DFT results

Calculations on tetragonal GaAlZr8 (P4/m) with PET-OMat-S (machine-learned potential) yield a K0 of 86 GPa.

With PBEsol+D3(BJ)+SOC, we obtain for monoclinic Al2GaInP2Sb2 (P2) a K0 of 67 GPa.

With PET-MAD-S 1.6 (machine-learned potential), we obtain for tetragonal Cd4SbAsI2 (I-4) a K0 of 28 GPa.

Calculations on rhombohedral ZrMgO3 (R3c) with PET-OMAD-S (machine-learned potential) yield a K0 of 154 GPa.

Calculations on Rb2AgCuTe2 (P-6m2) with DFT-PBEsol yield a K0 of 29 GPa.

With DFT-PBEsol, we obtain for triclinic SnHgCuNaSSe3 (P1) a K0 of 43 GPa.

Calculations on cubic PbIrNb (F-43m) with optB88-vdW yield a K0 of 154 GPa.

With DFT-PBEsol, we obtain for cubic WMo3O8 (Pm-3m) a K0 of 297 GPa.